Calculations on Pb4ZnCuO6 in C2/m with r2SCAN meta-GGA yield a heat of formation of -1.00 eV atom⁻¹.